ordered Rb0.5Na2.5As (Immm), (010) in-plane biaxial strain of -0.5%
functional: PBEsol+D3
calculated band gap: 0.00 eV

VRe (Imma), constrained to the VCr lattice
functional: DFT (PBEsol)
calculated band gap: 0.00 eV

Ca3GeO5 (P-43m), (001) in-plane biaxial strain of -1.5%
functional: DFT-LDA
calculated band gap: 2.58 eV

Ti4W5 (I4/mmm)
functional: rev-vdW-DF2
calculated band gap: 0.00 eV

Sn3Zn4SeTe6 (C2/m)
functional: HSE06 hybrid DFT
calculated band gap: 0.00 eV

AgInSe2 (P42/m), +0.5% uniaxial strain along [100]
functional: DD-r²SCANH
calculated band gap: 3.99 eV
measured: unstrained AgInSe2 (I-42d): band gap = 1.18 eV

GeHfO3 (Pm-3m)
functional: r2SCAN meta-GGA
calculated band gap: 1.76 eV

C12H4I4O2S4 (P-1), under an applied pressure of 8 GPa
functional: optPBE-vdW
calculated band gap: 0.00 eV